compound; symmetry; functional; heat of formation [eV per atom]
SrHN; I4mm; r2SCAN+D3(BJ); -0.9
Ga2BaSe2Te2; Cccm; vdW-DF3-opt1; -0.9
Al2ZnCu3; P4/mmm; LDA; -0.2
GaAuCa2; Fm-3m; HSE06; -0.5
CoGe2Al6; P-62m; SevenNet-0 (machine-learned potential); -0.2
AgBS2; C2/m; PET-MAD-S 1.6 (machine-learned potential); -0.3
PtIr3Mo4; Cmm2; PBEsol; -0.4
Cu4AuSb; F-43m; r2SCAN; 0.1
Al2Cu4NbTi; Pmm2; PBEsol; -0.1
TaCsOBrCl3; P1; PBEsol; -1.9
Pt2TiZrCa; I-4m2; r2SCAN+SOC; -0.9
TaHfSi; Fmmm; r2SCAN; -0.7